Computed values

Formula  Functional  Remark  Result  experiment
crystalline AlV on amorphous ZrO2 with 7 O/nm² between them  r2SCAN  a learned potential made the glass  work function of the separated electrode 4.488 eV; unrelaxed work of separation 2.694 J m-2  -
P312 SrGeTeO6(11-20) on C2/m Al2O3(100)  r2SCAN+rVV10 with HSE06 band edges  -  barrier height for holes going from SrGeTeO6 to Al2O3 -0.77 eV; barrier height for electrons going from Al2O3 to SrGeTeO6 -2.17 eV  -
NiTe2 contact to 1L-PtSe2  r2SCAN+rVV10 with HSE06 band edges  this method failed a lab check: a barrier's change between two contacts, against spectra  n-type Schottky barrier 0.696 eV; p-type Schottky barrier 1.045 eV  -
Cd0.5625Mg0.4375Te/InSb on InSb(110)  HSE06 + SOC  -  barrier height for holes going from Cd0.5625Mg0.4375Te to InSb -1.049 eV; calculated band gap E_g of Cd0.5625Mg0.4375Te 1.929 eV; calculated band gap E_g of InSb 0.077 eV  -
crystalline Hf3TaN4 on amorphous HfO2 with 4.5 O/nm² between them  r2SCAN with HSE06 band edges  a learned potential made the glass; doubtful  p-type Schottky barrier 3.948 eV  -
film of TbN(100) on GaSb(110)  r2SCAN+rVV10  -  work of separation (WoS) 0.58 J m-2; d_min (film–substrate) 1.99 Å; dipole potential step across the interface -1.76 eV  -
Au(001) in contact with GaN(10−10)  r2SCAN+rVV10 with HSE06 band edges  -  n-type Schottky barrier 1.48 eV  Au on GaN: Schottky barrier for electrons 0.84 eV (n-type, I-V)
film of NdPt2(111) on MgSiN2(010)  r2SCAN+rVV10  this method failed a lab check: work of separation  work of separation (WoS) 2.06 J m-2  -
film of Mo(110) on LiRhO2(0001)  r2SCAN+rVV10  this method failed a lab check: work of separation  work of separation (WoS) 0.81 J m-2  -
β-Al1.5In0.5O3/β-Ga2O3 on β-Ga2O3(−201)  a dielectric-dependent hybrid + SOC  -  barrier height for electrons going from β-Al1.5In0.5O3 to β-Ga2O3 -1.009 eV; calculated band gap E_g of β-Al1.5In0.5O3 6.107 eV; calculated band gap E_g of β-Ga2O3 5.050 eV  -
Cu3Au(111)/In6WO12(0001)  r2SCAN+rVV10 with HSE06 band edges  this method failed a lab check: a barrier's change between two metals on one substrate  n-type Schottky barrier 0.27 eV; p-type Schottky barrier 3.45 eV  -
Zr2Ga/GaAs(001) metal-semiconductor junction  r2SCAN with HSE06 band edges  this method failed its lab check  n-type Schottky barrier 0.59 eV; p-type Schottky barrier 0.64 eV  -